We ran PET-OMAD-S (machine-learned potential) on monoclinic Al5AsGaP5 (Cm, #8) (biaxial ε∥ = +2%, (001) plane) and found that its V/N is 21 Å³/atom.